First-principles data

Task: estimate the hybrid DFT (HSE06) result for a complex of a substitutional Zn dopant and a Si interstitial in Si (elemental silicon) (net magnetization 1 μB (q = +1), 0 μB (q = 0)) (remark: it has rearranged away from the named sites).
Answer: mass-weighted atomic displacement between the relaxed +1 and 0 charge states 0.27 amu^½ Å and maximum ionic displacement between the +1 and 0 charge states 0.01 Å

Q: What does DD-PBE0 on r2SCAN geometries give for an extra Sb atom in amorphous Si3N4 (charge -1, Fermi level at mid-gap, mean over cells' lowest sites) (remark: not checked against measurements; a learned potential made the glass; the guest binds to a flaw of the glass in some cells)?
A: The solution energy (atomic Sb reference) is 0.88 eV.

Q: What does HSE06 ΔSCF on r2SCAN+rVV10 geometries give for a surface Hf atom (bonded to 2 F and 3 O, and to 2 F of the adsorbate; 0.8 Å below the adsorbate-free surface's top heavy atom) beside reacted F2 (split into 2 × F (on Hf)) on fluorinated (001) surface of monoclinic HfO2 with a bridging F coverage of 7.6 nm⁻² (adsorbed at a surface density of 0.95 × 10¹⁴ per cm²) (remark: its lab check passed, but had no case like this; one of several forms of this termination; the surface is metastable, as it has a lower form; its calibration, in a metal, may not carry over; other products may be lower; less sure for a transition metal in a compound)?
A: The Hf 4f7/2 core-level binding energy (CLBE, from the surface's pre-adsorption vacuum level, aligned to one measured peak) is 23.41 eV.

Task: estimate the PBEsol (partly with r2SCAN force constants) + T-matrix and Boltzmann transport result for Al at an interstitial site in GaN (gallium mononitride) (defect charge +1, conc. 1E20 cm-3, temp. 300 K, relaxation-time approx., w/o free-carrier scattering) (remark: the same calculation in r2SCAN missed its lab check on dopants that give free carriers; the defect's scattering is probably a little low; rough, as an atom is too loosely held to be harmonic).
Answer: cut-off frequency below which phonon modes account for 50% of the lattice heat conduction 2.5 THz and phonon mean free path ℓ at which the normalised accumulated κ is 50% 260 nm